Simulation summary

Formula & Case & Method & Remark & Result \\
\hline
gaseous CuH(dmap) & name: (1-dimethylamino-2-propoxo)hydridocopper & G0W0@ωB97X-D3(BJ)//ωB97X-D3(BJ) & not checked against measurements & binding energy of occupied level 31 counted down from the HOMO, degenerate levels counted once 16.4 eV; binding energy of occupied level 32 counted down from the HOMO, degenerate levels counted once 17.1 eV; binding energy of occupied level 33 counted down from the HOMO, degenerate levels counted once 17.2 eV; binding energy of occupied level 34 counted down from the HOMO, degenerate levels counted once 18.9 eV; binding energy of occupied level 35 counted down from the HOMO, degenerate levels counted once 20.7 eV; binding energy of occupied level 36 counted down from the HOMO, degenerate levels counted once 22.9 eV \\
gaseous Co(acac)(CO) & name: (acetylacetonato)(carbonyl)cobalt & G0W0@ωB97X-D3(BJ)//ωB97X-D3(BJ) & not checked against measurements & binding energy of occupied level 31 counted down from the HOMO, degenerate levels counted once 19.2 eV; binding energy of occupied level 32 counted down from the HOMO, degenerate levels counted once 22.5 eV; binding energy of occupied level 33 counted down from the HOMO, degenerate levels counted once 23.8 eV; binding energy of occupied level 34 counted down from the HOMO, degenerate levels counted once 24.5 eV; binding energy of occupied level 35 counted down from the HOMO, degenerate levels counted once 31.3 eV; binding energy of occupied level 36 counted down from the HOMO, degenerate levels counted once 34.8 eV \\
gaseous Co(tBu-dad) & name: (1,4-di-tert-butyl-1,4-diazabutadiene)cobalt & G0W0@ωB97X-D3(BJ)//ωB97X-D3(BJ) & not checked against measurements; a ground state's spin is unsure & binding energy of occupied level 31 counted down from the HOMO, degenerate levels counted once 16.6 eV; binding energy of occupied level 32 counted down from the HOMO, degenerate levels counted once 18.1 eV; binding energy of occupied level 33 counted down from the HOMO, degenerate levels counted once 18.8 eV; binding energy of occupied level 34 counted down from the HOMO, degenerate levels counted once 21.2 eV; binding energy of occupied level 35 counted down from the HOMO, degenerate levels counted once 22.2 eV; binding energy of occupied level 36 counted down from the HOMO, degenerate levels counted once 24.1 eV \\
gaseous Ir(MeCp)(cod) & name: (1,5-cyclooctadiene)(methylcyclopentadienyl)iridium & G0W0@ωB97X-D3(BJ)//ωB97X-D3(BJ) & not checked against measurements & binding energy of occupied level 31 counted down from the HOMO, degenerate levels counted once 25.4 eV; binding energy of occupied level 32 counted down from the HOMO, degenerate levels counted once 27.1 eV \\